r2SCANh predicts that Y4Bi4PdSn7O28 (P1) has a volume of 13.1 Å³/atom.

r2SCAN+rVV10 gives SeO2 (P42/mbc) a bulk modulus of 31 GPa.

HSE06 predicts that RbNaLiTlF6 (P21) has a calculated band gap of 5.12 eV.

r2SCAN predicts that W2ReRh3 (P2/m) has a formation energy of -0.16 eV/atom.

r2SCAN predicts that Lu2HfCO2 (P63/mmc) has a volume of 13.0 Å³/atom.

HSE06 predicts that NbCoNi14Cu14H16 (P4) has a calculated band gap of 0.00 eV.

r2SCAN+rVV10 predicts that BiGeTe3 (P-31m) has a bulk modulus of 24 GPa.

r2SCAN gives the (111) Hf2TiGe2 surface (P4/mbm) a surface energy of 1.97 J/m2.

r2SCAN gives the (01-1) surface of Ca2Zr3O8 (P-1) a surface energy of 0.95 J/m2.

r2SCAN predicts that TlAg6Cu6Al11S24 (C2) (temperature: 300, carriers: electrons, doping: 19) has a ratio of the best axis's peak power factor with electrons at 300 K by AMSET to the worst axis's at that doping of 1.4, a peak figure of merit with electrons at 300 K for an assumed lattice of 0.07, an electrons' deformation potential of 4.8 eV, an electronic permittivity, as AMSET was given it of 6.1 and a static permittivity, as AMSET was given it of 8.5.

r2SCANh gives SrZn15SeS15 (Pmc21) a volume of 20.5 Å³/atom.

r2SCAN, against HSE06's band edges gives interstitial H in NiBe16Si16As32 (P2) a defect's donor level, below the conduction-band bottom of 0.75 eV, a defect's acceptor level, above the valence-band top of 0.72 eV, a defect's deepest level, from the nearer band edge of 0.48 eV and a formation energy of interstitial H⁺ at the valence-band top of 1.28 eV.

r2SCAN gives the (131) surface of Ga4As2O9 (Cccm) a surface energy of 0.90 J/m2.

r2SCAN gives Mg3Ta5Si4N14 (P3m1) a formation energy of -1.23 eV/atom.

r2SCAN+U predicts that Fe12VO4(PO4)7 (P1) has a bulk modulus of 93 GPa.

r2SCAN predicts that La2CuAu3 (Imm2) has a bulk modulus of 83 GPa.

the study of a defect (r2SCAN, against HSE06's band edges) predicts that an O vacancy in ordered Ba0.5Sr0.5Hf0.25Zr0.75O3 (P21) has a mid-gap formation energy of an O vacancy at the oxygen-poor limit of -2.02 eV.

r2SCAN predicts that Co3AlSi5 (C2/c) has a formation energy of -0.38 eV/atom.

r2SCAN predicts that ScTiCo2Si2 (Pmn21) has a calculated band gap of 0.00 eV.

r2SCAN predicts that Fe7AlB6 (Amm2) has a volume of 8.8 Å³/atom.

r2SCAN predicts that CaAl2S4 (P-3m1) has a volume of 22.7 Å³/atom.

r2SCAN predicts that NbP (P-6m2) has a volume of 16.0 Å³/atom.

r2SCAN gives MnGa4 (Im-3m) (elements: metals) an energy of the cheapest swap of two unlike atoms of 3.84 eV.

r2SCAN gives a neutral Cd vacancy in CdAl2SnAs4 (I-4) (Cd-rich) a formation energy of 2.92 eV.

a search for hops corrected in HSE06 (with a learned potential, which alone relaxed some or all structures) gives orthorhombic perovskite LaCrO3 (ion: O, by: vacancy, directions: 1) (remark: here with no correction for the supercell's size) a migration barrier for O by vacancies along the easiest path, by HSE06 of 0.84 eV.

r2SCAN predicts that Zr3B4C (R-3m) has a volume of 11.0 Å³/atom.

r2SCAN+rVV10 predicts that KVN2 (Cmce) has a formation energy of -0.95 eV/atom.

r2SCAN+U gives a neutral O vacancy in SrLaNiTaO6 (Pc) (O-rich) a formation energy of 6.27 eV.

r2SCAN+rVV10 gives KAl5O2N4 (I-4m2) a formation energy of -1.99 eV/atom.

r2SCAN predicts that Ag27In4P (Pm-3m) has a magnetic moment of 0.00 μB/atom.

r2SCAN predicts that CsSc26C20 (Fm-3m) has a formation energy of -0.45 eV/atom.

r2SCAN+rVV10 predicts that H6SiC2P2O6 (R-3) has a magnetic moment of 0.00 μB/atom.